At the DFT-r2SCAN level, SrLaAlO₄ (lanthanum strontium aluminate) (I4mm) shows a quadrupole coupling size (La) of 50.0 MHz, a highest NQR line (La) of 10.7 MHz, a field gradient Vzz (Al) of 1.30 ×10²¹ V/m², a field gradient's asymmetry (Al) of 0.00, a quadrupole coupling size (Al) of 4.62 MHz and a highest NQR line (Al) of 1.39 MHz.

At the DFT-r2SCAN level, scandium gold antimonide (Sc₃Au₃Sb₄) (I4̄3d) shows an elastic constant (C11) of 144 GPa, an elastic constant (C12) of 63.3 GPa and an elastic constant (C44) of 32.0 GPa.

At the DFT-r2SCAN level, zirconium titanium gallium carbide (ZrTi₂GaC) (P4/mmm) shows a bulk modulus of 152 GPa.

According to r²SCAN+rVV10, RbTlGe₂Cl₆ (C2/c) has a mean Bader charge (Rb) of 0.87 e, a mean Bader charge (Tl) of 0.76 e, a mean Bader charge (Ge) of 1.11 e and a mean Bader charge (Cl) of -0.64 e.

At the r²SCAN+rVV10 level, C₈H₁₂Br₂Se (C2/c) shows an electrons per atom (filled shells, C 2p) of 3.2, an electrons per atom (filled shells, H 1s) of 0.7, a band centre from the valence band top (filled shells, H 1s) of -5.67 eV, an electrons per atom (filled shells, Se 4p) of 4.0, a band centre from the valence band top (filled shells, Se 4p) of -2.26 eV and an electrons per atom (filled shells, Br 4p) of 5.2.

According to DFT-r2SCAN, γ-P3N5 (Imm2) has a mean electron mass of 1.00 m_e.

According to r²SCAN+SOC, BaTi₅O₁₁ (barium pentatitanate) (P2₁/c) has a r2SCAN gap with the coupling of 3.13 eV.

At the r²SCAN+rVV10 level, potassium mercury plutonium selenide (KHgPuSe₃) (Cmcm) shows a nearest neighbours (Hg–Se) of 2.59 Å, a nearest neighbours (Pu–Se) of 2.95 Å and a nearest neighbours (K–Se) of 3.30 Å.

At the DFT-r2SCAN level, MgIn5 (P4/mmm) shows a volume of 25.2 Å³/atom.

According to r²SCAN+SOC, cesium lithium platinum chloride (CsLiPtCl₆) (P312) has a valence spin splitting of 130 meV and a conduction spin splitting of 24 meV.

At the r²SCAN+rVV10 level, palladium rhodium selenide (PdRhSe₄) (P2/m) shows a reflectance (450 nm) of 54 %, a reflectance (550 nm) of 58 %, a reflectance (633 nm) of 58 % and a reflectance (650 nm) of 57 %.

At the r²SCAN+rVV10 shifted to the HSE06 gap level, silver cadmium indium selenide (AgCd₂InSe₄) (I4̄2m) shows a theoretical onset above band gap of 0.09 eV, an onset of direct absorption at 10 per μm of 2.59 eV, a direct absorption at 589 nm of 6.9 per μm and an efficiency of an ideal solar cell 0.5 μm thick by direct absorption of 30.6 %.

According to DFT-HSE06, lead titanium oxide (Pb₁₅TiO₁₇) (Pmm2) has a theoretical band gap of 1.93 eV.

At the DFT-r2SCAN level, rubidium thallium platinum fluoride (RbTlPtF₆) (P312) shows a mean Bader charge (Rb) of 0.94 e, a mean Bader charge (Tl) of 0.90 e, a mean Bader charge (Pt) of 2.02 e and a mean Bader charge (F) of -0.64 e.

According to r²SCAN+U, zinc nickel platinum oxide (ZnNiPtO₄) (Imma) has a sizes of spin moments (with spin-orbit coupling, Ni) of 1.68 μB.

At the r²SCAN+U level, potassium zinc manganese fluoride (K₃ZnMn₂F₉) (P3̄m1) shows a mean Bader basin volume (K) of 18.6 Å³, a mean Bader basin volume (Zn) of 8.3 Å³, a mean Bader basin volume (Mn) of 9.5 Å³ and a mean Bader basin volume (F) of 14.5 Å³.

According to r²SCAN+rVV10, potassium sodium thallium iodide (KNa₂Tl₃I₆) (C2/m) has a nearest neighbours (Na–I) of 3.20 Å, a nearest neighbours (K–I) of 3.40 Å and a nearest neighbours (Tl–I) of 3.40 Å.

At the r²SCAN+U level, γ-lithium iron dioxide shows an electron mass (in the ab plane) of 9.9 m_e and an electron mass (along c) of 5.4 m_e.

According to DFT-r2SCAN, indium niobium sulfide (InNbS₂) (P6̄m2) has a mean Bader basin volume (In) of 26.6 Å³, a mean Bader basin volume (Nb) of 12.9 Å³ and a mean Bader basin volume (S) of 21.9 Å³.

According to DFT-r2SCAN, intermetallic ScCu₅Al₇ (Imm2) has a reflectance (450 nm) of 62 %, a reflectance (550 nm) of 61 %, a reflectance (633 nm) of 62 % and a reflectance (650 nm) of 61 %.

At the DFT-r2SCAN level, NaTaSiO5 (C2/c) shows a distance to the next valence band of 0.00 eV.

At the DFT-r2SCAN level, Am₂O(PO₄)₂ (Cmce) shows a nearest neighbours (P–O) of 1.52 Å and a nearest neighbours (Am–O) of 2.04 Å.

At the DFT-r2SCAN level, intermetallic CoNi₅Ga₂ (Pbam) shows a field gradient Vzz (Co) of 4.26 ×10²¹ V/m², a field gradient's asymmetry (Co) of 0.02, a quadrupole coupling size (Co) of 43.3 MHz, a highest NQR line (Co) of 9.27 MHz, a field gradient Vzz (Ga) of -0.28 ×10²¹ V/m² and a field gradient's asymmetry (Ga) of 0.32.

According to DFT-r2SCAN, lanthanum scandium oxide (La₂Sc₂O₅) (Imma) has a reflectance (450 nm) of 14 %, a reflectance (550 nm) of 16 %, a reflectance (633 nm) of 18 % and a reflectance (650 nm) of 18 %.

According to DFT-r2SCAN, intermetallic BaSr₂Al₆ (P6/mmm) has an absorption of a small sphere in water (400 to 700 nm) of 15 μm²/μm³ and an absorption of a small sphere in water (700 to 1350 nm) of 7.2 μm²/μm³.

According to DFT-r2SCAN, intermetallic Ti₅Co₆Al (Immm) has a log moment slope with log volume of 1.91 and a hydrostatic bulk modulus of 166 GPa.

According to DFT-r2SCAN, intermetallic TiFe (Pm3̄m) has an absorption of a small sphere in water (400 to 700 nm) of 6.3 μm²/μm³ and an absorption of a small sphere in water (700 to 1350 nm) of 2.4 μm²/μm³.

According to r²SCAN+rVV10, C₁₅H₁₆N₂O₄ (P1̄) has an electron mass (at 3° from a) of 1.6 m_e and an electron mass (at 10° from the normal to the ab plane) of 7.0 m_e.

At the r²SCAN+rVV10 level, rubidium ytterbium indium telluride (RbYbInTe₃) (Cmcm) shows an electrons per atom (filled shells, Rb 4p) of 6.0, a band centre from the Fermi level (filled shells, Rb 4p) of -12.57 eV, an electrons per atom (filled shells, Yb 5d) of 1.6, an electrons per atom (filled shells, Yb 4f) of 13.8, a band centre from the Fermi level (filled shells, Yb 4f) of -0.30 eV and an electrons per atom (filled shells, In 5s) of 1.1.

At the DFT-r2SCAN level, Sr₂GaO₃Cl (P4/nmm) shows a mean Bader basin volume (Sr) of 16.3 Å³, a mean Bader basin volume (Ga) of 7.7 Å³, a mean Bader basin volume (O) of 13.9 Å³ and a mean Bader basin volume (Cl) of 27.7 Å³.

At the DFT-r2SCAN level, intermetallic Ti₂Zn (Cmcm) shows a colour CIELAB (L*) of 80, a colour CIELAB (a*) of -1, a colour CIELAB (b*) of -2 and a colour CIELAB (C*) of 2.

At the DFT-r2SCAN level, V3W (Fm-3m) shows a log moment slope with log volume of 8.52 and a hydrostatic bulk modulus of 189 GPa.